Computed values

Compound	Space group	Functional	Incompressibility [GPa]
Ni6Pt	C2/m	DFT-r2SCAN	213
GaHg₂AgTe₄	I4̄2m	r²SCAN+rVV10	46
HgRb₂Te	Fm3̄m	r²SCAN+rVV10	17
Sr2Pt3Cu	R-3m	DFT-r2SCAN	113